Simulation summary

- Ca2 Ga2 H2 O8 Si1 (space group I-42m): DFT-r2SCAN isotropic average of the static dielectric tensor 7.5, average polar optical phonon energy ħω_po 68 meV, mean phonon frequency 69 meV
- SrSi2O5 (space group Cmce): DFT-r2SCAN isotropic average of the static dielectric tensor 12.5, average polar optical phonon energy ħω_po 68 meV, mean phonon frequency 60 meV